First-principles data

gaseous NbH2⁺, quintet, rearranged, cation of: niobium dihydride by r²SCAN-D4//ωB97X-D3(BJ) → electronic energy of the triplet relative to the quintet 0.56 eV
gaseous Ru(OAc)⁻, quintet, anion of: (acetato)ruthenium by B2GP-PLYP-D3(BJ)//ωB97X-D3(BJ) (remark: the triplet is spin-contaminated, so the true gap may differ much) → electronic energy of the triplet relative to the quintet 0.39 eV
gaseous CoF(NH2)⁺, quintet, cation of: amidofluorocobalt by B2GP-PLYP-D3(BJ)//ωB97X-D3(BJ) (remark: the triplet is spin-contaminated, so the true gap may differ much; a ground state's spin is unsure) → electronic energy of the triplet relative to the quintet -0.04 eV
gaseous Mo(OH)2, name: dihydroxomolybdenum by B2GP-PLYP-D3(BJ)//ωB97X-D3(BJ) → electronic energy of the triplet relative to the quintet 0.37 eV
gaseous RuMeCl, name: chloro(methyl)ruthenium by PBE0-D3(BJ)//ωB97X-D3(BJ) (remark: a ground state's spin is unsure) → electronic energy of the triplet relative to the quintet 0.20 eV
gaseous FeOCl2, name: dichlorooxoiron by B2GP-PLYP-D3(BJ)//ωB97X-D3(BJ) (remark: spin-contaminated) → electronic energy of the triplet relative to the quintet 0.15 eV
gaseous RuMeF, name: fluoro(methyl)ruthenium by B2GP-PLYP-D3(BJ)//ωB97X-D3(BJ) → electronic energy of the triplet relative to the quintet 0.40 eV
gaseous RuOF⁻, quintet, anion of: fluorooxoruthenium by ωB97M-V//ωB97X-D3(BJ) (remark: a ground state's spin is unsure) → electronic energy of the triplet relative to the quintet 0.06 eV